Computed values

| Compound | System | Theory | Remark | Absolute vacuum-level difference between the two surfaces [eV] |
|---|---|---|---|---|
| unsupported 2-cation-layer Hf0.5Zr0.5O2 (001) slab cleaved from the monoclinic P21/c phase | Hf/Zr alternating plane by plane, after adsorption of 2 H2O per side per 27 Å² cell | r²SCAN+rVV10 | not checked against measurements; sensitive to the arrangement of H | 0.12 |
| free-standing fluorite-type CeO2 (Fm-3m) nanosheet with (100) faces and 6 cation layers | NH groups replacing surface oxygen one for one, 1 per 29 Å² on each face | LDA on r²SCAN+rVV10 geometries | not checked against measurements; sensitive to the arrangement of H | 0.00 |
| t-ZrO2 (101) slab in vacuum (P42/nmc, 6 cation layers) | top and bottom surfaces each with 2 H2O added per 45 Å², Miller indices of the 3.6 × 3.6 × 5.2 Å cell | LDA on r²SCAN+rVV10 geometries | not checked against measurements; sensitive to the arrangement of H | 0.00 |
| free-standing θ-Al2O3(001) slab (C2/m) with 4 cation layers | Miller indices referred to a 11.8 × 2.9 × 5.6 Å cell, clean surface | LDA on r²SCAN+rVV10 geometries | not checked against measurements; it may have no barrier to the lower form; only metastable | 2.23 |